Calculations on Ca2CuO2Cl2 (I4/mmm) with r2SCAN shifted to the HSE06 gap yield an index of refraction at 589 nm for light polarized perpendicular to the c-axis of 2.14 and a refractive index n$_{c}$ at 589 nm of 1.82.
With r2SCAN meta-GGA, we obtain for Mg4Al3 (P6/mmm) a spectral width of the hyperbolic regime of 0.00 eV and an interband ε$_{2}$ averaged over 800–2500 nm of 60.